{"formula": "(001)-oriented silicon (2×1 surface, bare apart from the active site)", "case": "band of the bend of SnH bonded to three Si (2 modes per cell) at the reacting site before the step Cl* + H* → HCl(g) (at neighbouring atoms of two dimers in one row (Si-Cl and Sn-H)), 2.4 nm² cell", "xc": "r²SCAN+rVV10", "lowest harmonic frequency in the band [cm⁻¹]": 453, "maximum harmonic wavenumber among the band's modes [cm⁻¹]": 470}
{"formula": "β-phase Si3N4 (0001) surface with areal densities of 6.0 NH2/nm² and 6.0 NH/nm²", "case": "band of the antisymmetric N-H stretch of hydrogen-bonded NH2 bonded to Si (the lower in wavenumber of 2 such; 3 modes per cell) at the reacting site after the step N-MoF5* + NH3 → N-MoF4(NH2)* + HF (earlier: MoF6 binds at N-H and loses F as HF; one surface proton had also moved), 1.5 nm² cell", "xc": "r²SCAN+rVV10", "remark": "such values missed their lab check in r2SCAN+rVV10; the product may have lower forms", "lowest harmonic frequency in the band [cm⁻¹]": 3563, "maximum harmonic wavenumber among the band's modes [cm⁻¹]": 3579}
{"formula": "alpha-cristobalite SiO2 (101) surface carrying 4.9 × 10¹⁴ single silanols/cm²", "case": "band of the bend of CH bonded to two C and Ru (mixed with the C-C stretch of CH bonded to two C and Ru; the 4th highest in wavenumber of 5 such; 2 modes per cell) at the reacting site after the step O-H* + Ru(EtCp)(dmpd) → O-Ru(EtCp)* + Hdmpd (dmpd = 2,4-dimethylpentadienyl), 1.6 nm² cell", "xc": "r²SCAN+rVV10", "remark": "such values missed their lab check in r2SCAN+rVV10; the product may have lower forms", "lowest harmonic frequency in the band [cm⁻¹]": 1024, "maximum harmonic wavenumber among the band's modes [cm⁻¹]": 1051}